DFT results

[optB86b-vdW] 4-layer stack of InSe in AbbA BccB CaaC AbbA stacking, sites lettered from the bottom, anions in capitals (remark: not checked against measurements): out-of-plane distance between the interfacial atomic planes of layers 1 and 2 from the bottom = 3.015 Å, out-of-plane distance between the interfacial atomic planes of layers 2 and 3 from the bottom = 3.011 Å, out-of-plane distance between the interfacial atomic planes of layers 3 and 4 from the bottom = 3.015 Å
[harmonic transition-state theory on rev-vdW-DF2] reaction cyclo[CH2CHCHCHCHCH]* → C6H6* + H* on Si-terminated C49-TiSi2(021) (axes a < c < b) (remark: this method missed its lab check on barriers; the surface itself rearranges): base-10 logarithm of the forward reaction rate constant in s⁻¹ at 200 °C = 4.9, base-10 logarithm of the forward reaction rate constant in s⁻¹ at 300 °C = 6.7, base-10 logarithm of the forward reaction rate constant in s⁻¹ at 400 °C = 7.9
[TASK] C_i near the SiO2/4H-SiC(1-100) interface, 3.9 Å into the 4H-SiC from interface 1, bonded to 1 C + 2 Si at charge +2, bonded to 1 C + 3 Si at charge -2 (remark: one site in one model; shallow levels aren't counted): q(EF = E_VBM), 4H-SiC = 2 e, thermodynamically stable charge state with the Fermi level at the 4H-SiC CBM = -2 e
[PBEsol on HSE06 geometries] monoclinic hafnium(IV) oxide, H–N complex (H_i–N_O), charge +1, spin 1/2, on the O site with 3 Hf at a mean 2.08 Å, about C1 symmetry, nucleus: Hf with 6 O at 2.03 to 2.21 Å and 1 N at 2.50 Å, 2.5 Å from the atom with the most spin (remark: this charge is never the stable one; the isotropic part lacks core polarization): isotropic component of the ¹⁷⁷Hf hyperfine tensor = 3.74 MHz, ¹⁷⁷Hf anisotropic hyperfine parameter b (A∥ = a + 2b) = 5.47 MHz
[rev-vdW-DF2] HCOOH* → HCOO* + H* on Rh(211) (remark: not checked against measurements): ΔEr (each adsorbed species calculated separately) = -0.83 eV
[DFT (r2SCAN)] alpha-quartz silicon(IV) oxide [P3_221, #154], H–P complex (H_i–P_Si), charge 0, C1 symmetry, local vibrational mode: the highest of 6, mainly a stretch of P-H: kinetic energy distribution (KED) fraction for the H atom in the defect = 0.97, kinetic energy distribution (KED) fraction for the P atom in the defect = 0.03, tilt of the defect H atom's oscillation direction away from the c-axis = 69 degrees
[ωB97M-V//ωB97X-D3(BJ)] gas-phase dissociative electron attachment e⁻ + GaMe2(OtBu) → GaMe(OtBu)⁻ + CH3 (remark: not checked against measurements): reaction threshold energy from thermochemistry at 0 K = 1.71 eV
[r²SCAN on HSE06 geometries] zincite (zinc monoxide), vacancy–Sn complex (V_Zn–Sn_Zn), charge +2, spin 1, about Cs symmetry, nucleus: Zn with 4 O at 1.94 to 2.00 Å, 2.0 Å from the atom with the most spin, mean of 2 alike (remark: the isotropic part lacks core polarization): isotropic hyperfine coupling constant of ⁶⁷Zn = -10.5 MHz, ⁶⁷Zn anisotropic hyperfine constant b (A∥ = a + 2b) = -1.14 MHz
[PBE0-D3(BJ) on r²SCAN+rVV10 geometries] non-crystalline AlN, one N2 molecule, at one cell's lowest site, centred 2.27 Å from the nearest atom of the undisturbed glass, closest contact N to Al 2.11 Å (remark: not checked against measurements; a learned potential made the glass; for the intact gas, which may also react with the glass; the gas is partly an ion, which semilocal DFT favours): E_sol (vs. free gas, < 0 if bound) = 3.10 eV
[ωB97M-V//ωB97X-D3(BJ)] the gas-phase dissociative electron attachment e⁻ + SiHClI2 → SiClI2 + H⁻ (remark: not checked against measurements): reaction threshold energy from thermochemistry at 0 K = 2.90 eV
[transition-state theory on RPBE//r²SCAN+rVV10] otherwise H-covered diamond(111), reaction CH3* → CH2* + H* (decomposition of an adsorbed fragment; the group's H moves to a surface C atom that is two bonds from its site) at two neighbouring top atoms (C-CH3 and bare C), 0.88 nm² cell (remark: r2SCAN+rVV10 missed its lab check on barriers): log_10 of the elementary rate constant k in s⁻¹ for passage over the barrier at T = 700 °C = 7.5, log_10 of the elementary rate constant k in s⁻¹ for passage over the barrier at T = 900 °C = 8.5, log_10 of the elementary rate constant k in s⁻¹ for passage over the barrier at T = 1100 °C = 9.2
[harmonic transition-state theory on rev-vdW-DF2] CH3N(CH2)CH3* decomposition to N(CH3)2* + CH2* on an Al-terminated γ-TiAl(110) slab (remark: this method missed its lab check on barriers): base-10 logarithm of the forward reaction rate constant in s⁻¹ at 200 °C = 6.1, base-10 logarithm of the forward reaction rate constant in s⁻¹ at 300 °C = 7.5, base-10 logarithm of the forward reaction rate constant in s⁻¹ at 400 °C = 8.4, log10 of the site-normalized backward rate constant in s⁻¹ at unit coverages, 300 °C = -0.5